A Zn atom (neighbours O at 1.81, 1.86 and 2.01 Å; nearest metal In at 2.82 Å; 2.73 Å from the defect) at an O vacancy (charge +2; the missing O was bonded to 1 Ga and 2 Zn; nearest metals Zn at 2.0 Å, Ga at 2.4 Å, Zn at 2.7 Å, Zn at 2.8 Å and Ga at 3.3 Å) in amorphous In-Ga-Zn-O (In:Ga:Zn = 2:1:3) was studied in LAK ΔSCF on r2SCAN geometries (remark: not checked against measurements; a learned potential made the glass; includes a lasting rearrangement of the glass; without the cell's charged background, about 0.2 eV higher per unit of positive charge), where its zinc 2p core-level binding energy minus its mean value in the film without defects equals 0.50 eV.

A Ga atom (bonded to 5 O; 2.99 Å from the defect) at an O vacancy with one H 2.9 Å away (charge -1; as H on metal; the missing O was bonded to 3 Ga; the metals nearest to the vacant site are Ga at 1.3 Å, Ga at 1.6 Å, Ga at 2.6 Å, Ga at 3.5 Å and Ga at 3.5 Å) in amorphous Ga2O3 was studied in LAK on r2SCAN geometries (remark: such values missed their lab check; a learned potential made the glass; metals trap two of the electrons), where its C_Q(⁷¹Ga) equals 36.2 MHz.

A Ga atom (bonded to 4 O at 1.78 to 1.89 Å) in amorphous Ga-Zn oxide (Ga:Zn = 1:2) (defect-free, quenched sample 5) was studied in r2SCAN meta-GGA (remark: such values missed their lab check; a learned potential made the glass), where its C_Q(⁷¹Ga) equals 25.8 MHz and its asymmetry η$_{Q}$ of the quadrupole coupling tensor equals 0.84.

a Si dangling bond (backed by two Si and one O) with added H near the interface of Al-doped HfO2/SiO2 on Si(001) (depth 0.6 Å in the Si, upper (001) face against SiO$_{2}$, interface 1) was studied in HISS (remark: one site in one model; a lower structure may be missing; the same calculation in HSE06 missed its lab check), where its H binding energy at fixed charge state q = 0 (free-atom reference, positive = bound) equals 3.71 eV, its E$_{bind}$ (isolated H atom reference, E$_{F}$ = E$_{VBM}$(Si), > 0 if bound) equals 3.29 eV, its binding energy relative to an isolated H atom with the Fermi level at Si midgap (positive = bound) equals 3.71 eV and its hydrogen binding energy referenced to the free atom for a Fermi level at the silicon conduction band edge (positive when bound) equals 3.71 eV.

Within r2SCAN meta-GGA, rhenium incorporated on the titanium sublattice in rutile titania (μ$_{tot}$(q = +2) = 1 μB, μ$_{tot}$(q = +1) = 2 μB, q = +1 in a metastable atomic configuration) (remark: depends on the cell's size; such values missed their lab check) is found to have a Franck–Condon energy E$_{FC}$ in final charge state +2, from the ground-state geometry of initial charge state +1 of 0.71 eV, a HR factor, q = +2, starting at the q = +1 geometry of 13, an energy of the effective phonon mode at charge +2, 1D configuration coordinate for the +2/+1 transition of 43 meV and an energy of the effective phonon mode at charge +1, 1D configuration coordinate for the +2/+1 transition of 41 meV.

A Ga atom (bonded to 5 O; 3.88 Å from the defect) at an O vacancy (charge +2; the missing O was bonded to 1 In and 2 Ga; nearest metals Ga at 1.7 Å, Ga at 2.0 Å, In at 2.5 Å, Ga at 3.0 Å and Ga at 3.0 Å) in amorphous indium gallium oxide with an atomic In:Ga ratio of 1:2 was studied in HSE06 on r2SCAN geometries (remark: such values missed their lab check; a learned potential made the glass), where its C_Q(⁷¹Ga) equals -10.4 MHz.

Within HSE06 hybrid DFT, the carbon–tin complex ($\mathrm{C_{O}}$–$\mathrm{Sn_{Hf}}$) in monoclinic hafnia (P2$_{1}$/c, monoclinic) (charge -1, spin 1/2, on the O site with 4 Hf at a mean 2.20 Å, about C1 symmetry, nucleus: Sn with 5 O at 2.05 to 2.34 Å and 1 C at 2.06 Å, part of the defect, 2.06 Å from the atom with the most spin) (remark: this charge is never the stable one) is found to have a Voronoi spin population of the atom of -0.006 electrons, a s-orbital spin population in the atom's PAW sphere of -0.013 electrons, a local p-channel spin population (PAW-sphere projection) of -0.005 electrons, a d-projected spin magnetization within the atom's PAW sphere of 0.006 electrons and a f-orbital spin population in the atom's PAW sphere of 0.004 electrons.

the first activated complex formed as H$_{3}$PO$_{4}$ breaks the Si–N bond of SiF$_{3}$–N(SiH$_{3}$)$_{2}$ (a cluster mimicking silicon nitride) in aqueous medium (no further explicit waters, etchant at 1 mol/L, associative path; at this point: Si-O forms) was studied in ωB97M-V/SMD//B3LYP-D4, where its Wiberg bond order (WBO) of the silicon–nitrogen bond to the leaving group equals 0.80, its IAO charge on the central Si atom equals 2.01 e, its q$_{IAO}$(leaving N) equals -1.35 e and its Si-O WBO (bond being formed) equals 0.19.

Within DD-PBE0 on HSE06 geometries, the silicon–vacancy complex ($\mathrm{Si_{Hf}}$–$\mathrm{Vac_{O}}$) in ordered Hf$_{0.5}$Zr$_{0.5}$O$_{2}$ (Pc, monoclinic) (polar orthorhombic phase, Hf and Zr in alternate (001) planes, charge +1, spin 1/2, on the O site with 2 Hf and 2 Zr at a mean 2.19 Å, about C1 symmetry, nucleus: Si with 5 O at 1.72 to 1.87 Å, part of the defect, 3.79 Å from the atom with the most spin) (remark: this charge is never the stable one) is found to have a Voronoi spin population of the atom of 0.001 electrons.

Within r2SCAN meta-GGA, an O atom (bonded to 1 In, 1 Ga and 1 Zn; 2.65 Å from the defect) at an O vacancy with one H 2.3 Å away (charge -1; as H on metal; the missing O was bonded to 2 In and 1 Zn; the metals nearest to the vacant site are In at 1.6 Å, In at 1.8 Å, Zn at 2.3 Å, Zn at 2.8 Å and Zn at 3.3 Å) in amorphous In-Ga-Zn oxide (In:Ga:Zn = 2:1:2) (remark: not checked against measurements; a learned potential made the glass; metals trap two of the electrons, and in HSE06 such forms are almost never as stable as charge +1; without the cell's charged background, about 0.2 eV higher per unit of positive charge; with the core hole its sign may differ) is found to have an initial-state O 1s core-level binding energy shift relative to the O average in the defect-free film of -0.66 eV and an initial-state O 1s core-level binding energy shift relative to the same atom in the defect-free structure of -0.23 eV.

The band of the rock of CH3 bonded to Si (mixed with the antisymmetric Si-C stretch of CH3 bonded to Si; the 4th highest in wavenumber of 4 such; one mode per cell) at the reacting site after the step O-H* + SiMe3Cl → O-SiMe2Cl* + CH4 on α-cristobalite SiO2(101) with 4.9 single silanols per nm² (1.6 nm² cell) was studied in DFT (PBEsol) (remark: not checked against measurements; the product may have lower forms; rough, from few k-points), where its total in-plane IR intensity per cell (both components added) equals 32 km/mol.

A surface Ir atom (bonded to O and 9 Ir, and to C of the adsorbate; 1.0 Å below the adsorbate-free surface's top heavy atom) beside the adsorbed product of the step Ru(EtCp)2 → Ru(EtCp)* + EtCp* on Ir(111)-(2×2) with 0.25 ML of O in fcc sites (θ = 0.98 nm⁻²) was studied in r2SCAN+rVV10 (remark: the product may have lower forms), where its Ir-O bond distance equals 2.06 Å, its length of the shortest iridium–iridium bond equals 2.60 Å, its d$_{max}$(Ir–Ir) equals 2.95 Å and its Ir–C bond length to the adsorbate equals 2.24 Å.